Relaxed structures from a DFT study of Te on Sb's site at the Sb core of the 90° Shockley partial in GaSb (F-43m)

They can include metastable forms and reference structures, such as a clean host or a free molecule. Learned potentials proposed many of the starting structures, and made any amorphous part.

The defect in the dipole's cell (Ga288Sb287Te, charge +1), relaxed in r2SCAN:
576
Lattice="21.2393 -21.3152 0.0118 23.7565 21.3152 -0.032 0 0 17.3492" pbc="T T T"
Sb 22.126 -18.21 0.011
Ga 24.604 -17.309 0.01
Sb 24.493 -14.653 0.007
Sb 16.964 -14.634 0.009
Ga 19.492 -13.756 0.012
Ga 26.961 -13.72 0.001
Sb 11.878 -11.085 0.021
Sb 19.443 -11.093 0.009
Sb 26.923 -11.079 -0.001
Ga 21.956 -10.211 0.005
Sb 21.984 -7.551 0.007
Sb 29.427 -7.567 -0.006
Ga 24.492 -6.66 0.002
Ga 31.918 -6.707 0.016
Ga 9.302 -6.619 0.017
Ga 16.986 -6.645 0
Sb 31.961 -4.055 0.015
Sb 9.214 -3.955 0.018
Sb 24.609 -3.998 0.002
Ga 4.151 -3.104 0.017
Ga 19.657 -3.108 0
Ga 27.119 -3.1 -0.006
Sb 20.01 -0.461 0.001
Ga 1.237 0.447 0.034
Sb 22.851 3.103 -0.003
Te 38.344 3.061 0.009
Sb 15.517 3.232 -0.002
Ga 25.373 4.012 -0.004
Ga 40.953 4.034 -0.022
Ga 17.994 4.053 0
Sb 33.084 6.615 0.023
Sb 18.064 6.686 0.004
Sb 25.494 6.668 -0.002
Ga 35.606 7.54 -0.007
Ga 20.547 7.564 -0.003
Ga 28.014 7.551 0.002
Sb 20.572 10.211 0.002
Sb 28.058 10.214 -0.001
Ga 15.609 11.044 0.025
Ga 23.058 11.106 -0.008
Ga 30.574 11.102 0.013
Sb 23.024 13.762 -0.01
Sb 30.554 13.77 -0.004
Ga 18.054 14.572 -0.014
Ga 25.515 14.654 -0.012
Sb 25.412 17.312 -0.019
Ga 20.409 18.17 -0.016
Sb 3.777 -0.449 0.098
Ga 8.603 0.428 0.077
Ga 33.052 3.928 0.067
Sb 15.583 13.682 0.067
Ga 34.461 -3.271 0.188
Ga 14.95 0.672 0.34
Sb 34.97 -0.687 0.691
Ga 12.661 0.66 1.338
Sb 37.598 -0.643 1.941
Sb 13.23 -3.86 2.002
Sb 11.879 3.151 2.022
Sb 30.628 -11.101 2.143
Ga 13.175 -6.547 2.094
Ga 15.86 -3.046 2.142
Sb 31.093 -0.502 2.122
Ga 26.275 0.46 2.093
Ga 7.035 4.053 2.12
Ga 14.288 4.145 2.132
Ga 9.42 7.587 2.095
Ga 24.127 18.189 2.149
Sb 18.394 -18.204 2.199
Ga 20.891 -17.29 2.179
Sb 20.757 -14.641 2.178
Sb 28.193 -14.624 2.152
Ga 15.665 -13.788 2.191
Ga 23.253 -13.756 2.172
Sb 15.652 -11.102 2.17
Sb 23.204 -11.102 2.17
Ga 33.128 -10.29 2.159
Ga 10.617 -10.156 2.195
Ga 18.181 -10.207 2.181
Ga 25.694 -10.206 2.17
Sb 33.115 -7.662 2.165
Sb 25.715 -7.554 2.169
Sb 10.635 -7.461 2.18
Sb 18.214 -7.535 2.186
Ga 20.743 -6.66 2.177
Ga 28.209 -6.677 2.161
Sb 5.458 -3.968 2.195
Sb 20.866 -3.996 2.183
Sb 28.299 -4.021 2.163
Ga 38.004 -3.268 2.168
Ga 30.793 -3.161 2.188
Ga 23.392 -3.095 2.167
Ga 7.966 -3.021 2.231
Sb 16.413 -0.432 2.243
Sb 23.726 -0.445 2.151
Ga 18.904 0.445 2.202
Ga 5.088 0.456 2.25
Ga 42.529 0.462 2.157
Sb 4.598 3.099 2.168
Sb 19.147 3.101 2.172
Sb 26.631 3.106 2.152
Ga 21.642 4.001 2.169
Ga 29.198 3.971 2.161
Sb 29.288 6.645 2.162
Sb 36.882 6.599 2.152
Sb 21.759 6.656 2.166
Sb 14.352 6.754 2.168
Ga 31.828 7.513 2.209
Ga 16.845 7.558 2.174
Ga 24.256 7.562 2.166
Sb 16.853 10.191 2.188
Sb 24.301 10.221 2.165
Sb 31.863 10.206 2.179
Ga 19.328 11.086 2.17
Ga 26.804 11.117 2.165
Sb 19.29 13.733 2.17
Sb 26.787 13.779 2.161
Ga 21.764 14.63 2.161
Ga 29.294 14.683 2.167
Sb 21.657 17.285 2.153
Sb 23.787 20.849 2.16
Ga 35.589 -6.817 2.276
Sb 34.252 3.004 2.289
Ga 36.858 3.907 2.266
Sb 35.561 -4.183 2.377
Sb 7.678 -0.359 2.414
Ga 33.538 0.428 2.617
Sb 12.67 -0.381 3.869
Ga 12.082 -2.975 4.226
Ga 29.866 0.446 4.245
Ga 38.668 0.447 4.219
Ga 10.674 4.104 4.22
Sb 10.657 6.732 4.249
Ga 24.608 -17.304 4.349
Sb 24.484 -14.657 4.342
Sb 16.976 -14.641 4.35
Ga 19.492 -13.756 4.345
Ga 26.964 -13.769 4.335
Sb 19.451 -11.097 4.342
Sb 26.909 -11.124 4.334
Ga 29.39 -10.256 4.318
Ga 14.394 -10.156 4.331
Ga 21.961 -10.215 4.339
Sb 21.991 -7.557 4.339
Sb 29.381 -7.624 4.329
Sb 14.412 -7.464 4.302
Ga 31.88 -6.854 4.333
Ga 24.493 -6.658 4.335
Sb 31.879 -4.236 4.331
Sb 24.608 -4.003 4.331
Ga 19.622 -3.086 4.348
Ga 27.112 -3.109 4.328
Sb 27.379 -0.455 4.303
Sb 41.234 -0.472 4.252
Ga 1.256 0.458 4.331
Sb 15.436 3.098 4.276
Sb 22.866 3.104 4.333
Sb 38.331 3.091 4.332
Sb 8.207 3.225 4.323
Ga 17.921 3.982 4.334
Ga 25.39 4.008 4.324
Ga 40.848 4.021 4.317
Sb 18.033 6.636 4.34
Sb 25.51 6.671 4.328
Ga 20.521 7.531 4.333
Ga 35.616 7.514 4.348
Ga 13.128 7.597 4.334
Ga 28.031 7.565 4.327
Sb 13.118 10.22 4.34
Sb 20.558 10.183 4.333
Sb 28.084 10.237 4.328
Ga 23.042 11.091 4.334
Ga 30.605 11.148 4.338
Sb 23.011 13.747 4.331
Sb 30.62 13.835 4.328
Ga 18.052 14.594 4.347
Ga 25.501 14.64 4.327
Sb 25.389 17.295 4.32
Ga 20.412 18.189 4.317
Sb 22.13 -18.205 4.35
Sb 11.88 -11.102 4.354
Ga 16.96 -6.607 4.353
Ga 9.387 -6.497 4.358
Sb 39.216 -4.071 4.363
Sb 17.048 -3.936 4.362
Sb 9.415 -3.788 4.359
Ga 4.117 -3.118 4.351
Sb 3.762 -0.459 4.352
Sb 19.99 -0.44 4.422
Ga 15.155 0.426 4.391
Ga 22.539 0.454 4.359
Sb 30.426 3.063 4.357
Sb 33.083 6.598 4.407
Ga 15.618 11.028 4.366
Sb 15.603 13.657 4.407
Ga 34.288 -3.293 4.544
Ga 33.042 3.904 4.481
Ga 8.792 0.659 4.689
Sb 33.798 -0.7 5.072
Ga 11.074 0.648 5.692
Sb 31.147 -0.671 6.263
Sb 37.661 -0.506 6.44
Ga 42.499 0.455 6.425
Sb 11.819 3.137 6.369
Ga 9.43 7.571 6.438
Sb 18.363 -18.205 6.516
Ga 20.863 -17.305 6.517
Sb 20.744 -14.65 6.518
Sb 28.19 -14.615 6.519
Ga 23.242 -13.767 6.514
Ga 15.703 -13.734 6.515
Sb 15.677 -11.067 6.495
Sb 23.193 -11.112 6.512
Sb 30.632 -11.108 6.485
Ga 33.117 -10.256 6.52
Ga 10.619 -10.165 6.524
Ga 18.2 -10.193 6.508
Ga 25.683 -10.221 6.501
Sb 25.698 -7.572 6.506
Sb 33.108 -7.629 6.53
Sb 10.635 -7.47 6.522
Sb 18.233 -7.533 6.503
Ga 20.758 -6.657 6.506
Ga 28.191 -6.713 6.5
Ga 13.171 -6.552 6.492
Sb 28.252 -4.07 6.503
Sb 5.431 -4.004 6.51
Sb 20.88 -4 6.501
Sb 13.219 -3.862 6.481
Ga 30.74 -3.274 6.479
Ga 37.961 -3.173 6.512
Ga 7.926 -3.05 6.507
Ga 23.406 -3.101 6.502
Sb 23.751 -0.453 6.515
Ga 26.257 0.478 6.494
Sb 4.596 3.112 6.508
Sb 19.123 3.09 6.506
Sb 26.613 3.122 6.503
Ga 14.304 4 6.461
Ga 21.633 3.987 6.498
Ga 29.161 4.009 6.498
Ga 37.028 3.998 6.535
Ga 7.044 4.066 6.518
Sb 14.329 6.65 6.482
Sb 21.753 6.648 6.502
Sb 29.274 6.671 6.505
Sb 36.95 6.664 6.505
Ga 16.814 7.521 6.509
Ga 24.255 7.547 6.497
Ga 31.808 7.55 6.544
Sb 16.841 10.164 6.532
Sb 24.297 10.206 6.499
Sb 31.856 10.229 6.515
Ga 19.322 11.056 6.502
Ga 26.801 11.097 6.497
Sb 19.297 13.703 6.5
Sb 26.775 13.758 6.493
Ga 21.761 14.638 6.497
Ga 29.279 14.653 6.491
Sb 21.659 17.298 6.491
Ga 24.13 18.204 6.488
Sb 23.804 20.866 6.464
Ga 35.594 -6.808 6.58
Sb 35.566 -4.176 6.649
Ga 15.813 -3.006 6.554
Sb 7.338 -0.436 6.612
Ga 18.676 0.45 6.581
Ga 4.859 0.451 6.558
Sb 34.514 3.063 6.64
Sb 16.073 -0.347 6.738
Ga 35.233 0.491 6.947
Sb 11.073 -0.414 8.201
Ga 30.131 0.451 8.544
Sb 14.447 -7.513 8.639
Ga 11.714 -3.005 8.552
Sb 27.548 -0.457 8.596
Sb 41.385 -0.469 8.626
Ga 38.904 0.438 8.555
Sb 30.467 3.093 8.637
Ga 10.687 4.084 8.556
Sb 10.648 6.71 8.606
Ga 13.132 7.551 8.647
Sb 22.122 -18.208 8.686
Ga 24.599 -17.309 8.684
Sb 24.492 -14.653 8.682
Sb 16.977 -14.633 8.684
Ga 19.489 -13.745 8.687
Ga 26.959 -13.72 8.675
Sb 11.881 -11.092 8.696
Sb 19.448 -11.085 8.683
Sb 26.922 -11.079 8.673
Ga 14.405 -10.188 8.668
Ga 21.959 -10.204 8.68
Ga 29.414 -10.212 8.653
Sb 29.427 -7.567 8.669
Sb 21.987 -7.546 8.681
Ga 24.494 -6.657 8.677
Ga 31.917 -6.706 8.691
Ga 9.303 -6.621 8.692
Ga 16.986 -6.644 8.674
Sb 31.964 -4.054 8.69
Sb 39.208 -4.103 8.655
Sb 9.215 -3.957 8.693
Sb 17.107 -3.985 8.668
Sb 24.61 -3.996 8.677
Ga 4.15 -3.103 8.692
Ga 19.657 -3.107 8.675
Ga 27.12 -3.099 8.669
Sb 20.011 -0.461 8.676
Ga 1.233 0.449 8.709
Ga 22.522 0.457 8.658
Sb 8.269 3.105 8.657
Sb 22.852 3.104 8.672
Sb 38.35 3.065 8.682
Sb 15.517 3.231 8.673
Ga 33.063 3.917 8.745
Ga 25.375 4.012 8.671
Ga 40.845 4.024 8.663
Ga 17.994 4.053 8.675
Sb 33.092 6.609 8.698
Sb 18.064 6.686 8.679
Sb 25.495 6.668 8.673
Ga 35.62 7.53 8.67
Ga 20.547 7.564 8.672
Ga 28.015 7.551 8.677
Sb 13.124 10.179 8.656
Sb 20.571 10.211 8.676
Sb 28.059 10.213 8.673
Ga 15.607 11.042 8.699
Ga 23.057 11.107 8.667
Ga 30.575 11.101 8.687
Sb 15.582 13.679 8.741
Sb 23.023 13.762 8.665
Sb 30.555 13.769 8.67
Ga 18.052 14.57 8.66
Ga 25.514 14.655 8.663
Sb 25.411 17.313 8.656
Ga 20.403 18.179 8.659
Sb 3.774 -0.448 8.773
Ga 8.602 0.428 8.751
Ga 34.463 -3.265 8.863
Ga 14.949 0.672 9.015
Sb 34.98 -0.684 9.369
Ga 12.661 0.659 10.012
Sb 37.622 -0.658 10.59
Sb 13.23 -3.86 10.677
Sb 11.878 3.15 10.696
Sb 18.392 -18.192 10.847
Sb 20.758 -14.639 10.848
Sb 28.192 -14.624 10.826
Ga 15.657 -13.787 10.849
Ga 23.252 -13.754 10.847
Sb 15.653 -11.101 10.844
Sb 23.205 -11.1 10.844
Sb 30.627 -11.102 10.818
Ga 33.126 -10.291 10.833
Ga 25.695 -10.204 10.845
Sb 33.113 -7.665 10.839
Sb 25.716 -7.553 10.844
Ga 28.21 -6.676 10.836
Ga 13.175 -6.547 10.769
Sb 28.301 -4.019 10.837
Ga 38.002 -3.274 10.842
Ga 23.393 -3.094 10.842
Ga 15.86 -3.046 10.816
Sb 31.099 -0.499 10.796
Sb 23.727 -0.444 10.825
Ga 26.276 0.461 10.768
Ga 42.518 0.471 10.81
Sb 4.597 3.099 10.842
Sb 19.147 3.101 10.846
Sb 26.633 3.107 10.827
Ga 36.921 3.868 10.838
Ga 21.642 4.001 10.843
Ga 29.201 3.971 10.834
Ga 7.033 4.053 10.794
Ga 14.288 4.144 10.806
Sb 29.29 6.645 10.837
Sb 36.884 6.575 10.829
Sb 21.759 6.657 10.841
Sb 14.351 6.754 10.842
Ga 9.419 7.586 10.769
Ga 16.845 7.558 10.848
Ga 24.256 7.563 10.841
Sb 24.301 10.221 10.84
Ga 19.327 11.086 10.845
Ga 26.804 11.117 10.839
Sb 19.289 13.733 10.845
Sb 26.787 13.779 10.835
Ga 21.763 14.632 10.835
Ga 29.294 14.683 10.841
Sb 21.655 17.285 10.823
Ga 24.123 18.192 10.822
Sb 23.777 20.851 10.832
Ga 20.884 -17.29 10.854
Ga 10.619 -10.159 10.867
Ga 18.18 -10.204 10.854
Sb 10.636 -7.463 10.855
Sb 18.214 -7.533 10.861
Ga 35.586 -6.82 10.95
Ga 20.743 -6.658 10.852
Sb 5.458 -3.968 10.869
Sb 20.866 -3.995 10.858
Ga 30.795 -3.158 10.861
Ga 7.966 -3.022 10.905
Sb 16.413 -0.432 10.918
Ga 18.905 0.446 10.877
Ga 5.088 0.456 10.923
Ga 31.831 7.512 10.877
Sb 16.853 10.19 10.863
Sb 31.865 10.205 10.853
Sb 35.559 -4.188 11.05
Sb 34.281 3.01 10.964
Sb 7.677 -0.359 11.088
Ga 33.542 0.445 11.283
Sb 12.671 -0.381 12.544
Ga 12.082 -2.975 12.9
Sb 41.232 -0.472 12.912
Ga 29.867 0.447 12.916
Ga 38.663 0.446 12.863
Ga 10.675 4.104 12.894
Sb 10.657 6.732 12.923
Sb 22.133 -18.205 13.02
Ga 24.611 -17.304 13.024
Sb 24.485 -14.657 13.016
Sb 16.977 -14.642 13.009
Ga 19.493 -13.755 13.014
Ga 26.964 -13.768 13.01
Sb 11.881 -11.102 13.03
Sb 19.451 -11.097 13.014
Sb 26.909 -11.123 13.009
Ga 29.391 -10.256 12.993
Ga 14.394 -10.155 13.002
Ga 21.962 -10.215 13.013
Sb 21.991 -7.557 13.013
Sb 29.381 -7.623 13.004
Sb 14.412 -7.463 12.977
Ga 31.881 -6.854 13.007
Ga 24.494 -6.658 13.01
Ga 16.96 -6.607 13.027
Ga 9.387 -6.497 13.032
Sb 31.879 -4.236 13.004
Sb 39.216 -4.07 13.037
Sb 24.609 -4.002 13.005
Sb 17.048 -3.936 13.037
Sb 9.415 -3.788 13.033
Ga 4.117 -3.118 13.025
Ga 19.622 -3.086 13.023
Ga 27.112 -3.109 13.002
Sb 3.762 -0.459 13.025
Sb 27.38 -0.454 12.978
Ga 1.256 0.458 12.997
Ga 22.539 0.454 13.033
Sb 15.436 3.098 12.95
Sb 22.866 3.105 13.008
Sb 30.428 3.064 13.033
Sb 38.332 3.092 12.983
Sb 8.207 3.225 12.997
Ga 17.921 3.982 13.008
Ga 25.39 4.008 12.998
Ga 40.85 4.02 12.968
Sb 18.033 6.636 13.015
Sb 25.51 6.672 13.002
Ga 20.52 7.531 13.008
Ga 35.619 7.514 13.001
Ga 13.128 7.597 13.009
Ga 28.031 7.565 13
Sb 13.118 10.22 13.014
Sb 20.558 10.184 13.008
Sb 28.084 10.237 13.002
Ga 15.618 11.028 13.04
Ga 23.042 11.091 13.009
Ga 30.605 11.149 13.01
Sb 23.011 13.747 13.004
Sb 30.62 13.836 13.002
Ga 18.051 14.594 13.023
Ga 25.501 14.639 13
Sb 25.389 17.295 12.991
Ga 20.412 18.191 12.987
Sb 19.99 -0.44 13.097
Ga 15.155 0.427 13.066
Ga 33.043 3.909 13.129
Sb 33.084 6.601 13.08
Sb 15.603 13.656 13.081
Ga 34.289 -3.294 13.214
Ga 8.792 0.659 13.363
Sb 33.793 -0.699 13.736
Ga 11.074 0.648 14.367
Sb 31.146 -0.672 14.936
Sb 11.819 3.137 15.043
Sb 37.647 -0.493 15.093
Ga 42.51 0.443 15.076
Ga 14.305 4.001 15.135
Ga 36.983 4.027 15.119
Ga 9.431 7.571 15.113
Sb 23.814 20.864 15.135
Sb 18.374 -18.218 15.157
Ga 20.876 -17.304 15.19
Sb 20.745 -14.651 15.188
Sb 28.191 -14.615 15.194
Ga 23.244 -13.768 15.188
Ga 15.714 -13.734 15.172
Sb 15.677 -11.067 15.169
Sb 23.193 -11.113 15.186
Sb 30.633 -11.106 15.159
Ga 33.119 -10.254 15.195
Ga 10.617 -10.162 15.196
Ga 18.202 -10.196 15.181
Ga 25.683 -10.222 15.176
Sb 25.697 -7.573 15.18
Sb 33.11 -7.627 15.204
Sb 10.634 -7.468 15.197
Sb 18.232 -7.535 15.177
Ga 20.757 -6.659 15.18
Ga 28.19 -6.714 15.175
Ga 13.17 -6.552 15.167
Sb 28.251 -4.07 15.177
Sb 5.431 -4.003 15.183
Sb 20.88 -4.001 15.176
Sb 13.219 -3.862 15.156
Ga 30.74 -3.274 15.152
Ga 37.964 -3.17 15.187
Ga 23.406 -3.101 15.177
Ga 7.926 -3.05 15.181
Ga 15.813 -3.006 15.229
Sb 23.751 -0.453 15.19
Ga 4.86 0.451 15.23
Ga 26.257 0.478 15.168
Sb 4.599 3.112 15.183
Sb 19.123 3.09 15.181
Sb 26.612 3.122 15.178
Ga 21.633 3.987 15.172
Ga 29.159 4.01 15.17
Ga 7.047 4.066 15.193
Sb 21.753 6.648 15.176
Sb 14.329 6.651 15.157
Sb 29.272 6.673 15.179
Sb 36.952 6.685 15.182
Ga 16.815 7.522 15.184
Ga 24.255 7.547 15.171
Ga 31.805 7.554 15.212
Sb 16.841 10.164 15.207
Sb 24.298 10.206 15.173
Sb 31.855 10.232 15.189
Ga 19.323 11.056 15.178
Ga 26.801 11.097 15.171
Sb 19.298 13.704 15.175
Sb 26.775 13.758 15.167
Ga 21.763 14.638 15.171
Ga 29.279 14.654 15.165
Sb 21.661 17.298 15.161
Ga 24.134 18.2 15.161
Ga 35.597 -6.806 15.254
Sb 35.567 -4.172 15.322
Sb 7.339 -0.435 15.287
Ga 18.675 0.449 15.256
Sb 34.498 3.052 15.315
Sb 16.073 -0.347 15.413
Ga 35.218 0.483 15.621
Sb 11.073 -0.413 16.876
Ga 11.713 -3.005 17.226
Ga 38.919 0.324 17.229
Ga 30.131 0.448 17.217
Ga 10.689 4.085 17.231
Ga 14.406 -10.189 17.342
Ga 29.415 -10.212 17.328
Sb 14.446 -7.513 17.314
Sb 39.209 -4.097 17.331
Sb 17.106 -3.985 17.343
Sb 27.546 -0.458 17.27
Sb 41.426 -0.466 17.3
Ga 22.522 0.456 17.333
Sb 8.271 3.106 17.332
Sb 30.462 3.092 17.31
Sb 10.649 6.711 17.281
Ga 13.133 7.553 17.322
Sb 13.125 10.181 17.331
